DFT results

Crystal  Case  Functional  Remark  Log10 of the equilibrium fractional coverage by the intact molecule, ignoring reactions (250 °C)
HfO₂ (amorphous, bare surface)  bis(ethylbenzene)molybdenum adsorbed, in-plane cell area 1.19 nm², pressure of the gas 10 Pa  transition-state theory on HSE06-D3(BJ)//r2SCAN+rVV10  not checked against measurements; crowded by its periodic images; one patch of a glass that a learned potential made  0.0